Calculated properties

PBEsol+DMFT predicts that Sn2MoS4Se2 [C2/m] has a maximum PM-phase persistent d-shell moment of 1.357 Bohr magnetons and a maximum equal-time d-shell moment of 2.157 Bohr magnetons.
PBEsol+DMFT gives Sc2Mn4SiGeC2 [Amm2] (+2.25% shear strain between [100] and [001]) a maximum PM-phase persistent d-shell moment of 1.108 Bohr magnetons, a maximum equal-time d-shell moment of 2.200 Bohr magnetons and a quasiparticle mass enhancement factor m*/m_b of 2.342.
GAM gives AlAuZnTe4 [I-4] a near-Fermi-level density of states (DOS, window half-width ≈ 0.2 eV) of 0.821 states/eV per atom.
HSE06 predicts that indium monobismuthide [P4/nmm] ((100) biaxial strain, ε_∥ = -3.6%, ε_⊥ = 0) (remark: doubtful) has a near-Fermi-level density of states (DOS, window half-width ≈ 0.2 eV) of 0.115 states/eV per atom.